Simulation summary

r²SCAN+rVV10 run on Mn2GeTaSe6 (P3m1) finished: crystallographic density Dx = 6.57 g/cm^3, decomposition energy (negative if stable) = 90 meV atom⁻¹, cohesive energy (E_coh) = 4.21 eV atom⁻¹, DOS at the Fermi level = 0.19 per eV per atom
r²SCAN+rVV10 run on rhombohedral In5Tl6AuCs8 (R-3, #148) finished: bulk modulus K = 13 GPa